Calculated properties

## Sc5PtIn4 (space group P4/mmm), (110)-oriented surface, 9.2 Å film
HSE12s results
work function φ: 3.74 eV

## NbV2C (space group Cmcm), (010)-oriented surface, 13.2 Å film
r2SCAN+D3(BJ)-ATM results
work function φ: 3.95 eV

## TiPd2, (001)-cut slab, about 9 Å thick
HSE06 hybrid DFT results
work function φ: 4.70 eV

## Ca3Mg2In2, (001)-cut slab, about 10 Å thick (on the ordered crystal's own axes), with Ba for the outermost Ca
DFT-LDA results
work function φ: 0.45 eV